DFT results

Within PBE0-D3(BJ)/SMD//B3LYP-D4, aqueous HF plus HCl cleavage of the Si-O bond at Si(OH)2-O in the strained SiO2 ring model Si(OH)2O(SiH2O)2 (associative mechanism, not the lowest pathway located, 3 additional explicit waters, preformed etchant complex at 1 mol/L) (remark: this method missed its lab check) is found to have an activation free energy at 25 °C (largest rise from the reactants or any earlier minimum) of 65.0 kJ/mol.